Calculated properties

Within BLYP, Al₂GaIn₃Sb₆ (C2/m, #12) is found to have a density of states within about 0.4 eV of the Fermi energy of 0.652 states/eV per atom. MoNb2W3 (P4/mmm) was studied in optB88-vdW, where its density of states within about 0.4 eV of the Fermi energy equals 0.522 states/eV per atom.